- N on O's site in a stack of orthorhombic Hf0.5Zr0.5O2 between W(001) electrodes with 6.0 more O per nm², interface 1, electrode-side interfacial plane, coordination 1 W + 2 Zr, 7.5×10^13 cm^-2: PBEsol (remark: one site in one model; the defect moves or rebonds away from this site; includes another atom's leaving its site) qB(N), the net Bader charge -1.41 e
- monoclinic zirconium(IV) oxide, osmium on the zirconium site, spin state with total moment 3 μB for defect charge +1 and 2 μB for defect charge 0: HSE06 (remark: the host also self-traps holes; such barriers missed their lab check, and real ones can be far lower) hole capture barrier Eb (classical, CCD, initial charge state q = 0) 1.23 eV, ΔEb for h⁺ capture (Marcus), initial charge state 0 1.09 eV
- ZnInGaO4 (IGZO) in No. 160, titanium on the zinc site, ordered host, defect charge +2, defect density 1E20/cm³, carrier scattering of phonons omitted, direction-averaged: HSE06 (partly with r2SCAN force constants) + T-matrix and Boltzmann transport (remark: the same calculation in r2SCAN missed its lab check on dopants that give free carriers; the defect's scattering is probably a little low; the real, disordered material conducts heat much less well) phonon thermal conductivity at 200 K 35.2 W m⁻¹ K⁻¹, phonon thermal conductivity at 400 K 15.7 W m⁻¹ K⁻¹, phonon thermal conductivity at 600 K 10.2 W m⁻¹ K⁻¹
- hydrolytic cleavage of the germanium–silicon bond of the SiGe model compound Ge(OH)3-SiH3 by H2O in an aqueous medium, associative reaction in pure water with 3 more waters included explicitly: PBE0-D3(BJ)/SMD//B3LYP-D4 (remark: this method missed its lab check; ωB97M-V's barriers for Ge and SiGe are far above those from measured etch rates) ΔG‡ at 25 °C (maximum rise in G from the reactants or any prior minimum) 162.8 kJ/mol, log10(k_Eyring/s⁻¹) per bond at 25 °C in pure water -15.7
- V_O in amorphous In-Ga-Zn-O (In:Ga:Zn = 1:2:1 at. ratio), sample average: r2SCAN + transition-state theory (remark: a learned potential made the glass; not checked against measurements) activation energy Ea for diffusion of the defect with charge +2 between 100 and 400 °C 1.53 eV
- [Bi(NH3)(H2O)7]³⁺ + NH3 ⇌ [Bi(NH3)2(H2O)6]³⁺ + H2O in water: r2SCAN-D4/SMD//B3LYP-D4 with no outer waters (remark: the same calculation in ωB97M-V/SMD missed its lab check; the method's mean absolute error on like measurements is 8.8 log units) log K for binding at 25 °C 4.8
- polar o-phase (Pca21) Hf0.5Zr0.5O2 (001) film with 6 layers of metal ions and vacuum on both sides, polar axis c, Hf and Zr in alternate planes, with 1 × (3 O replaced by 2 N) on each face per 26 Å² cell, faces named by its polarization as cut: PBEsol on r2SCAN+rVV10 geometries (remark: not checked against measurements) bulk energy of the parent phase with respect to monoclinic P21/c bulk 55.8 meV per cation
- VSi2 (vanadium disilicide) in No. 180, (20-21)-oriented surface, outer planes as cut: VSi2/VSi2/Si/VSi at depths of 0.0/0.6/1.2/1.3 Å: optB88-vdW//rev-vdW-DF2 (remark: not checked against measurements) surface energy σ 2.35 J/m2
- reaction Ti(CH3CH(CH3)O)3(NH)* → Ti(CH3CH(CH3)O)3N* + H* on N/Ti-terminated TiN(100): rev-vdW-DF2 (remark: this method puts whole depositions too far uphill) surface reaction energy ΔE, each adsorbate in its own cell 0.98 eV
- amorphous Ga-Zn mixed oxide with a molar Ga-to-Zn ratio of 1:1, Zn atom (bonded to 5 O; to 4 O without the defect; 2.44 Å from the defect) at interstitial H (charge -1; as a hydroxyl; nearest metals Ga at 2.4 Å, Zn at 2.4 Å, Ga at 2.7 Å, Ga at 2.8 Å and Ga at 2.8 Å): r2SCAN (remark: such values missed their lab check; a learned potential made the glass; metals trap two of the electrons, and in HSE06 such forms are almost never as stable as charge +1; includes a lasting rearrangement of the glass) ⁶⁷Zn NQCC (C_Q) 22.0 MHz, asymmetry parameter η of the electric field gradient tensor 0.46
- 3C-carborundum in No. 216, aluminum interstitial, in the q = +3 charge state: r2SCAN shortest Al–C distance around Al (×4) 1.89 angstrom, spring constant along the Al–C axis for each of the 4 nearest C atoms 12.5 eV/Å², shortest Al–Si distance around Al (×6) 2.38 angstrom, spring constant along the Al–Si axis for each of the 6 nearest Si atoms 9.3 eV/Å²
- Ti5Si3 (pentatitanium trisilicide) in No. 193, silicon self-interstitial: PBEsol + transition-state theory with r2SCAN vibrations (remark: the same calculation in r2SCAN missed its lab check on diffusion in compounds; a lower path may exist) log10 of the defect diffusivity in the basal plane in cm²/s at 300 °C -38.9
- gas-phase dissociative ionization e⁻ + Ir(EtCp)(C2H4) → Ir(EtCp) + C2H4⁺ + 2 e⁻: ωB97M-V//ωB97X-D3(BJ) (remark: not checked against measurements) reaction threshold energy from thermochemistry at 0 K 13.18 eV
- wurtzite GaN with Be on 16.7% of the cation sites and Sn on 16.7% of the cation sites, stress-free, one quasi-random Ga32Be8Sn8N48 cell: PBEsol (remark: not checked against measurements) ε11^S (static, ⊥ c) 11.39, ε∥(0) for E ∥ c at fixed strain 12.74
- ZrC in Fm-3m, cleavage on the (110) plane, with a stepped cut in a cell of 4.71 × 6.66 Å: r2SCAN+rVV10 on r2SCAN geometries (remark: not checked against measurements) ideal work of separation to form two relaxed surfaces in the most favorable configuration found with r2SCAN 5.74 J/m2
- hexagonal gallium mononitride, lithium interstitial neighboring lithium on the gallium site, charge -1, Cs symmetry, local vibrational mode: the highest of 9 found about its light atoms: r2SCAN (remark: further local modes may be missing) modal KE fraction on the defect Li with the smaller d_min(Li–N) 0.70, normalized kinetic energy distribution (KED) weight in the mode for a neighboring N atom 1.85 Å away from the defect's Li 0.16, mode kinetic energy fraction on the defect Li with the longer nearest-neighbor Li–N distance 0.08, tilt of the oscillation direction away from the c-axis for the defect's lithium with the smaller separation from its nearest nitrogen 72 °
- the first intermediate in the aqueous cleavage of the Si-Si bond of Si(SiH3)F2-SiH3 (a cluster model of silicon) by HF with acetic acid, 3 further explicit waters, etchant at 1 mol/L, its parts already together, associative path; at this point: adduct: ωB97M-V/SMD//B3LYP-D4 Si(central)–Si(leaving) Wiberg index 0.92, intrinsic atomic orbital (IAO) charge on the Si center 1.20 e, IAO-derived partial atomic charge on the Si being displaced 0.32 e
- amorphous In-Ga-Zn oxide (In:Ga:Zn = 4:1:1), Ga atom (bonded to 4 O; 3.62 Å from the defect) at interstitial H (charge +1; as a hydroxyl; nearest metals In at 2.3 Å, In at 2.6 Å, Zn at 2.6 Å, In at 2.6 Å and In at 2.8 Å): r2SCAN (remark: not checked against measurements; a learned potential made the glass; without the cell's charged background, about 0.2 eV higher per unit of positive charge; with the core hole its sign may differ) Ga 1s binding energy shift without final-state effects, relative to the Ga average in the defect-free film -0.09 eV, defect-induced initial-state shift in the Ga 1s binding energy of the same atom 0.03 eV
- CaTiO3 (perovskite, 8 f.u. cell, 3 Sn in place of Ti), single stress-free SQS cell, P1, axes apc ≤ bpc ≤ cpc: r2SCAN+rVV10 (remark: not checked against measurements; the cell is polar, so this may be a frozen ferroelectric's response; includes local shifts around the defects) point-charge polarization with formal ionic charges 4.8 μC/cm2
- gas-phase dissociative ionization e⁻ + c-C4F8 → c-C4F7⁺ + F + 2 e⁻, parent molecule: octafluorocyclobutane: PBE0-D3(BJ)//ωB97X-D3(BJ) reaction threshold energy from thermochemistry at 0 K 14.86 eV
- interstitial hydrogen in amorphous indium gallium zinc oxide (In:Ga:Zn = 1:1:4), model 5 (156 atoms/cell): HSE06 (remark: a learned potential made the glass; not checked against measurements; the RPA puts such levels lower in energy) thermodynamic transition level (+1/-1) below EC (most favorable site per charge state, only hydride configurations at q = -1) -0.79 eV, depth of the thermodynamic transition level ε(+1/-1) below the CBM, using the most stable site for each charge -0.55 eV
- Al(CH3)3F + RuF4 → Al(CH3)2F + Ru(CH3)F4 reaction with all species adsorbed on Al-terminated RuAl(100): RPBE//rev-vdW-DF2 (remark: the barrier may be too low, as DFT didn't follow the whole path; only an estimate, as no saddle converged) Ea relative to separately adsorbed reactants 1.12 eV
- phosphosilicate glass with one P to eight Si (modelled as Si32P4O74), reaction P=O + HF → P(F)-OH of one molecule with one P=O bond, at one 1.45 Å bond picked as typical, with the attacked P bonded to O at 1.45, O at 1.57, O at 1.57 and O at 1.58 Å, and the double bond's O to 1 P, before the molecule comes: r2SCAN+rVV10 (remark: the glass is a bond-switching model) attacked-P Bader charge 3.76 e, Bader charge on the O atom of the double bond -1.47 e
- clean W(110), H2O adsorbed on a full inhibitor layer of butanethiol (bound by BuSH → C4H9* + S* + ½ H2; 2.7 per nm²), 1.48 nm² supercell: optB88-vdW//r2SCAN+rVV10 (remark: r2SCAN+rVV10 missed its lab check on layers' densities and losses; includes a rearrangement of the surface) E_ads of the molecule (negative = bound) -0.56 eV
- amorphous mixed oxide of indium, gallium and zinc in the atomic proportions 2:1:1, Ga atom (bonded to 4 O; 2.75 Å from the defect) at an O vacancy (charge +2; the missing O was bonded to 1 In and 2 Ga; nearest metals In at 2.1 Å, Ga at 2.6 Å, Ga at 2.7 Å, Zn at 3.2 Å and In at 3.3 Å): LAK on r2SCAN geometries (remark: such values missed their lab check; a learned potential made the glass) NQCC C_Q for Ga-71 -23.8 MHz
- cubic boron nitride, boron self-interstitial, charge +2, spin 1/2, about C3v symmetry, nucleus: B with 3 N at 1.48 Å and 3 B at 1.72 Å, part of the defect and with the most spin: HSE06 (remark: this charge is never the stable one; in a test radical the isotropic part was over 25% off the all-electron value) A(¹¹B) principal value (smallest in magnitude) 7.79 MHz, middle ¹¹B hyperfine tensor eigenvalue (ordered by magnitude) 7.79 MHz, largest-magnitude principal value of A(¹¹B) 165 MHz, core polarisation term of the ¹¹B isotropic HFCC -82.7 MHz
- TiN(001)/a-HfO2/TiN(001) MIM structure, Ti atom (bonded to 5 N at 2.07 to 2.16 Å and 1 O at 2.11 Å; in the electrode's outer plane) in a stack: PBEsol ΔSCF on r2SCAN geometries (remark: atoms' shifts narrowly missed their lab check; one small model of the interface; the stack has a lower, rebuilt form) Ti 2p3/2 core-level binding energy referenced to EF and calibrated against one experimental peak 455.87 eV, shift in Ti 2p binding energy from its average over the electrode's interior titanium atoms 0.26 eV, initial-state (IS) term of the Ti 2p core-level shift (CLS) with the mean line inside the electrode set to zero 0.32 eV, total minus initial-state Ti 2p core-level shift, both referenced to the mean line inside the electrode -0.06 eV
- As2Se3 (diarsenic triselenide) in No. 12, carbon on the arsenic site, 4i Wyckoff site, 3 Se neighbours, mean distance 2.47 Å: DD-RSH-CAM (remark: this method missed its lab check) highest stable charge state 1 e, lowest stable charge state -1 e
- amorphous mixed oxide of indium, gallium and zinc in the atomic proportions 5:1:6, Zn atom (neighbours O at 1.93, 1.94 and 2.05 Å; H at 1.66 Å; nearest metal Zn at 2.92 Å; 1.66 Å from the defect) at interstitial H (charge -1; as H on metal; nearest metals Zn at 1.7 Å, In at 2.0 Å, In at 2.6 Å, Zn at 3.0 Å and Ga at 3.1 Å): r2SCAN (remark: such values missed their lab check; a learned potential made the glass; usually not the lowest form at this charge) ⁶⁷Zn NQCC (C_Q) 9.2 MHz, asymmetry parameter η of the electric field gradient tensor 0.53
- wurtzite AlN alloyed with Be and Sn at 4.17% and 4.17% of the cation sites, respectively, relaxed lattice parameters and positions (zero stress), one Al44Be2Sn2N48 SQS, no configurational averaging: r2SCAN+rVV10 effective coordination number around Al 4.0, mean bond length at Al sites 1.889 angstrom, effective coordination number around Be 4.0, mean bond length at Be sites 1.831 angstrom, effective coordination number around Sn 4.0, mean bond length at Sn sites 2.036 angstrom
- an O vacancy with added F near the interface of amorphous Al2O3 on amorphous InGaZn4O7, 2.2 Å into the amorphous InGaZn4O7 from interface 1: r2SCAN (remark: one site in one model; shallow levels aren't counted) stable charge q between the valence and conduction band edges of a-InGaZn4O7 1 e
- HfF4(100) with an extra HfF4 formula unit, reaction Hf(CH3)2* + 2 F* → HfF2(CH3)2(g) at the added Hf atom (originally bonded to 6 F), 1.52 nm² surface cell: rev-vdW-DF2//r2SCAN+rVV10 (remark: not checked against measurements) ΔE_des of the etch product 1.11 eV